Computed values

When high quartz (SiO₂) is calculated with PBE, the energy relative to the C2/c structure is 8.50 meV/atom.